Calculated properties

| crystal | space group | method | remark | result |
|---|---|---|---|---|
| CaGa3(BO3)4 | R32 | r2SCAN | - | C11 331 GPa; C12 188 GPa; C13 99.5 GPa; C33 210 GPa; C44 53.9 GPa; C14 17.7 GPa |
| AgAs₂F₁₂ | P1̄ | r2SCAN+rVV10 | - | C45 -3.8 GPa; C46 -1.7 GPa; C56 -1.7 GPa |
| Na4LiOsO6 | C2/m | r2SCAN | - | main component V_zz of the EFG tensor at Li 0.32 ×10²¹ V/m²; asymmetry parameter of the electric field gradient at Li 0.19; Li quadrupolar coupling constant C_Q (absolute value) 0.312 MHz; position of the highest-frequency peak in the lithium NQR spectrum 0.157 MHz |
| Cr₄Mg₃O₂₄P₆ | P1̄ | r2SCAN+U | - | valence-band separation E_v1 − E_v2 within the VBM spin channel 0.03 eV |
| Bi₂Cs₃K₂Rb | P3m1 | r2SCAN+rVV10 | - | volume per atom 50.8 A^3/atom |
| CrK₂NaO₄ | I4̄ | r2SCAN+U | - | largest sphere-integrated spin magnetisation 0.77 μ_B |
| RbCoPuS3 | Cmcm | r2SCAN | - | modulus of the Co atomic spin moment with SO coupling 2.14 μ_B; modulus of the Pu atomic spin moment with SO coupling 4.16 μ_B |
| As₃Sr₂Zn₂ | C2/m | r2SCAN shifted to the HSE06 gap | - | real part of the refractive index at 589 nm with the electric field 60° off the a axis 3.27; refractive index (589 nm, 24° from c) 3.58; refractive index along the b axis at 589 nm 3.71 |
| Ba₂NbS₆Ti | R3̄m | r2SCAN | - | electron effective mass 0.54 m0 |
| Y4Si7 | C2/m | r2SCAN | - | C46 5.0 GPa |
| Ca₂Ga₄NiRh₃ | P4̄m2 | r2SCAN | - | main component V_zz of the EFG tensor at Ca 0.92 ×10²¹ V/m²; asymmetry parameter of the electric field gradient at Ca 0.39; Ca quadrupolar coupling constant C_Q (absolute value) 0.904 MHz; position of the highest-frequency peak in the calcium NQR spectrum 0.191 MHz; main component V_zz of the EFG tensor at Ni 1.33 ×10²¹ V/m²; asymmetry parameter of the electric field gradient at Ni 0.00 |
| Ba₃Bi₄Sn₄ | Immm | r2SCAN+rVV10 | - | unscreened Drude plasma frequency ħω_p 2.91 eV; minimum unscreened ħω_p over polarizations 2.23 eV; lowest plasmon energy ħω_pl 11.01 eV; total solar absorptance of an opaque surface 46 %; visible transmittance T_vis at a film thickness of 10 nm 21 %; hyperbolic window width 0.00 eV |
| BiCuO₂ | Immm | r2SCAN | - | 2p-projected electron count per O site in the occupied bands 5.1; oxygen 2p band centre (filled states only, valence band top at zero) -3.95 eV |
| Ba₃IrO₆ | C2/m | r2SCAN | - | net spin moment 0.00 μ_B/atom |
| PdRuSn₂Sr | P4/nmm | r2SCAN | metallic, and in good metals electrons carry most of the heat | Pugh's ductility index (B/G) 2.99; v_l 4.03 km s⁻¹; transverse elastic wave velocity v_t 1.94 km s⁻¹; mean sound speed 2.18 km s⁻¹; Debye temperature 229 K; minimum lattice thermal conductivity 0.55 W/m·K |
| RhSc₅ | C2/m | r2SCAN | - | E_form -0.33 eV atom⁻¹ |